Simulation summary

VPo2 (#12) was studied in r2SCAN+rVV10, where its heat of formation equals -0.20 eV atom⁻¹.

Within r2SCAN meta-GGA, Na2Ti2NbTe5 (Pmm2) is found to have a K0 of 45 GPa.